First-principles data

- Hg4SeTe3 (P3m1): RPBE lowest zone-center optical phonon frequency (negative if imaginary) 17.02 cm-1
- Na2H2BiI (Pm, no. 6): MACE-MPA-0 (machine-learned potential) (remark: doubtful: it relaxed to a cell whose proportions differ from the given one's by over 8%) lowest zone-center optical phonon frequency (negative if imaginary) -731.9 cm-1
- Pt2Si3 (P63/mmc): DFT (PBE) lowest zone-center optical phonon frequency (negative if imaginary) -27.22 cm-1
- GeSi2 (P3m1, no. 156), -2.4% biaxial strain in the (11-20) plane: revPBE lowest zone-center optical phonon frequency (negative if imaginary) 69.70 cm-1
- CaF2-type nickel disilicide, +1.5% uniaxial strain along [001]: DFT (PBEsol) lowest zone-center optical phonon frequency (negative if imaginary) 307.8 cm-1
- In3GaTe4 (I422, no. 97): MACE-MPA-0 (machine-learned potential) lowest zone-center optical phonon frequency (negative if imaginary) -30.51 cm-1
- MoSeTe (P-6m2, no. 187), -4.5% biaxial strain in the (0001) plane, other dimensions held: DFT (LDA) lowest zone-center optical phonon frequency (negative if imaginary) 36.05 cm-1
- HfNbO4 (Pc, no. 7): SevenNet-l3i5 (machine-learned potential) lowest zone-center optical phonon frequency (negative if imaginary) 70.79 cm-1
- TaNb3CO3 (R3m): MACE-MPA-0 (machine-learned potential) lowest zone-center optical phonon frequency (negative if imaginary) 58.18 cm-1
- LaOF (lanthanum oxide fluoride) (R-3m, no. 166), on the lattice of YOF: DFT (PBEsol) lowest zone-center optical phonon frequency (negative if imaginary) 108.3 cm-1, mean electronic dielectric constant ε∞ 3.928, static refractive index n(0) averaged over directions 1.982, signed birefringence (nε − nω) -0.077
- TaMoCo4 (F-43m): EAM (force field) lowest zone-center optical phonon frequency (negative if imaginary) 48.40 cm-1
- Mg4CGe (P4/mmm, no. 123): DFT (PBE) lowest zone-center optical phonon frequency (negative if imaginary) 122.9 cm-1